Computed values

When a substitutional Ta impurity at the Hf site next to an interstitial H atom ($\mathrm{Ta_{Hf}}$–$\mathrm{H_{i}}$) in monoclinic hafnium(IV) oxide (charge -1, spin 1/2, about C1 symmetry, nucleus: Hf with 7 O at 2.07 to 2.25 Å, 3.49 Å from the atom with the most spin) is calculated with r²SCAN on HSE06 geometries, the N↑ − N↓ in the atom's Voronoi cell is 0.010 electrons.